Calculated properties

When an O atom (bonded to 1 In, 1 Ga and 1 Zn; 3.54 Å from the defect) at an O vacancy holding one H (charge -1; as H on metal; the missing O was bonded to 2 In and 1 Ga; nearest metals Ga at 1.6 Å, In at 1.9 Å, In at 2.3 Å, In at 3.2 Å and Zn at 3.3 Å) in amorphous In-Ga-Zn oxide (In:Ga:Zn = 1:2:1) is calculated with HSE06 on r2SCAN geometries (remark: such values missed their lab check; a learned potential made the glass; metals trap two of the electrons, and in HSE06 such forms are almost never as stable as charge +1), the quadrupole coupling C_Q of ¹⁷O is 5.06 MHz.

When C incorporated on the O sublattice in β-gallia (O site in a shell of 3 Ga, mean radius 1.91 Å, charge states +2 and +1 with net moments of 0 μB and 1 μB respectively, the +1 state being metastable) is calculated with HISS (remark: one charge is never the lowest (negative U); the host also self-traps holes; such values missed their lab check), the emission width at 0 K (hole capture at charge +1) is 0.60 eV.

When the aqueous cleavage of the Si-O bond of Si(CH3)2(OH)-OSiH3 (a cluster model of a low-k organosilicate) by HF2⁻ (3 further explicit waters, etchant at 1 mol/L, associative path) is calculated with ωB97M-V/C-PCM//B3LYP-D4 (remark: this method missed its lab check; the change with temperature is unreliable), the log10 of the Eyring rate per bond in s⁻¹ (80 °C, 1 mol/L of etchant) is 1.2.

When bond scission in CCC* to give C2* and a carbon adatom on the Ru/Si-terminated (110) facet of RuSi in its CsCl-type phase is calculated with harmonic transition-state theory on optB88-vdW//rev-vdW-DF2 (remark: the same calculation in rev-vdW-DF2 missed its lab check on barriers; the barrier may be too low, as DFT didn't follow the whole path), the log10 of the forward rate constant in s⁻¹ (200 °C) is -5.1, the log10 of the forward rate constant in s⁻¹ (300 °C) is -1.8, the log10 of the forward rate constant in s⁻¹ (400 °C) is 0.5 and the log10 of the backward rate constant in s⁻¹ (300 °C, per site at unit coverages) is -1.1.

When aqueous-phase scission by H$_3$PO$_4$ of the silicon–oxygen bond in Si(OH)$_3$-OPO(OH)$_2$ (a cluster representing phosphorus-doped silica glass) (3 added explicit waters, c(etchant) = 1 mol/L, along the associative path) is calculated with LC-ωPBE-D3(BJ)/SMD//B3LYP-D4 (remark: this method missed its lab check), the Gibbs energy of the reactant complex relative to the separated reactants (25 °C) is -7.2 kJ/mol, the Gibbs energy of the first transition state relative to the separated reactants (Si-O forms, 25 °C) is 17.9 kJ/mol, the Gibbs energy of the intermediate relative to the separated reactants (adduct, 25 °C) is 12.2 kJ/mol, the Gibbs energy of the second transition state relative to the separated reactants (Si-O breaks, 25 °C) is 21.5 kJ/mol and the Gibbs energy of the product complex relative to the separated reactants (25 °C) is -1.4 kJ/mol.

We ran RPBE on HCl on clean RuAl(110) (adsorbed without dissociation, 1.00/nm²) (remark: at best metastable, as a reacted form is lower in r2SCAN+rVV10) and found that its shortest bond from adsorbate Cl to surface Ru is 2.77 Å.

We ran ωB97X-D3(BJ) on gaseous SiF2(OH) (name: difluoro(hydroxo)silicon) and found that its zero-point energy is 0.533 eV, its lowest harmonic wavenumber is 182 cm-1 and its highest harmonic wavenumber is 3917 cm-1.

When C$_2$H$_2$* → 2 CH* on B-precovered Ir(111) (23.3 B/nm²) (lateral cell area: 1.03 nm²) is calculated with r2SCAN+rVV10//rev-vdW-DF2 (remark: the same calculation in rev-vdW-DF2 missed its lab check on clean surfaces' barriers; the surface itself rearranges; the layer rearranges into a higher form than its reference, and a lower one may exist; the saddle has no imaginary mode on a rigid slab; the search may have missed a lower arrangement of the layer), the activation barrier from the adsorbed reactant is 1.58 eV.